Compound	Space group	Method	Density of electronic states at εF [per eV per atom]
B2 ZrPt	-	r²SCAN	0.94
SrPt₂B₂C	I4/mmm, tetragonal	r²SCAN	0.13
Sc2MgAg2	P4/mbm	r²SCAN	1.02
NaFe3(CO3)4	R32	r2SCAN+U	0.43
La₃ZnIn₂	P3̄m1, trigonal	r²SCAN	0.89
Pt₅AlGe	P4/mmm, tetragonal	r²SCAN	0.42
Rh₅ZnIn₄	P4/mmm, tetragonal	r²SCAN	0.24
MgPdSn	F4̄3m, cubic	r²SCAN	0.42
CrMn₃N	Pmn2₁, orthorhombic	r²SCAN	0.55
NiBO₃	R3̄c, rhombohedral	r2SCAN+U	0.20
YFeB₁₄	Imma, orthorhombic	r²SCAN	0.086
Mg₆Ga₅Bi	Cmmm, orthorhombic	r²SCAN	0.36
WMo₃Fe₈	P3m1, trigonal	r²SCAN	0.69
Nb₁₂Zn₃Sn	Pmmm, orthorhombic	r²SCAN	1.06
La3AgAu3	Imm2	r²SCAN	0.70
Nb₁₂RuIn₃	Pmmm, orthorhombic	r²SCAN	0.85
MgCo₆As₂P₂	Amm2, orthorhombic	r²SCAN	0.43
Y₃Ir₂Si₄	C2/m, monoclinic	r²SCAN	0.40
TaTc	Pm-3m	r²SCAN	0.21
FePt2Cu	Pmmm	r²SCAN	0.46
MgZrIr4Zn2	P4/mmm	r²SCAN	0.32
Zr₃NbAl₁₂	P4mm, tetragonal	r²SCAN	0.26
CaN₂	C2/c, monoclinic	r²SCAN	0.17
CrNi9Al2	P4/mmm	r²SCAN	0.74
Ni₂CoS₆	C2/m, monoclinic	r2SCAN+rVV10	0.27
CaZnSb₂	I4/mmm, tetragonal	r2SCAN+rVV10	0.13
Nb5Ge3B	P63/mcm	r²SCAN	0.49
Na3N	P6/mmm	r²SCAN	0.050
ScMnFeC₂	I4̄m2, tetragonal	r²SCAN	0.33
TiTaRh₂	P4/mmm, tetragonal	r²SCAN	0.81
Ti4GeC2As	P-6m2	r²SCAN	0.35
TiRh₂Pt	P4/mmm, tetragonal	r²SCAN	0.52